When LuMn4P2 (space group P42/mnm) is calculated with r²SCAN, the minimum Mn–P interatomic distance is 2.36 Å and the minimum Lu–P interatomic distance is 2.84 Å.
We ran r²SCAN on triclinic BiTiNbO6 (space group P1, no. 1) and found that its minimum Ti–O interatomic distance is 1.82 Å, its minimum Nb–O interatomic distance is 1.85 Å and its minimum Bi–O interatomic distance is 2.18 Å.
We ran r2SCAN+rVV10 on orthorhombic Sr3Pt (space group Cmcm, no. 63) and found that its minimum Sr–Pt interatomic distance is 3.05 Å.
We ran r2SCAN+rVV10 on orthorhombic Ge2O3(SO4) (space group Pmn21, no. 31) and found that its minimum S–O interatomic distance is 1.41 Å and its minimum Ge–O interatomic distance is 1.72 Å.